Simulation summary

Li2Hf2IrPtAlSn (R3m) by r²SCAN → formation energy per atom -0.88 eV per atom
Fe2Ta4O13 (C2/c) by r²SCAN → formation energy per atom -2.68 eV per atom
NiMnN2 (I-42d) by GGA-PBEsol → total magnetic moment per atom 0.00 μB per atom
Sn2IrO6 (R-3m) by r2SCAN+rVV10 → ρ_calc 7.98 g/cm3, energy relative to the most stable decomposition products 258 meV per atom, E_coh per atom 4.89 eV per atom, D(EF) 0.21 per eV per atom
Mg2Ta2O7 (P-1), no spin by r²SCAN → ρ_calc 6.99 g/cm3, E_coh per atom 6.63 eV per atom
W2O5Br2 (C2/m) by r2SCANh → formation energy per atom -1.86 eV per atom
Li3Fe2(PO4)3 (R-3) by r2SCAN+U → shear modulus of elasticity 53 GPa, E-modulus 135 GPa
SrNd2Cu2O6 (I4/mmm) by HSE (remark: 4f levels left out) → calculated E_gap 2.93 eV
Fe2Co4AlGe (Amm2) by r²SCAN → calculated E_gap 0.00 eV
Ti2NbGa (Fm-3m) by r²SCAN → ρ_calc 6.57 g/cm3, E_coh per atom 4.94 eV per atom, D(EF) 0.747 per eV per atom
YMnC (P4_2/nnm) by r²SCAN → shear modulus of elasticity 64 GPa, E-modulus 160 GPa
MgMn2N2 (C2/m) by HSE → calculated E_gap 0.00 eV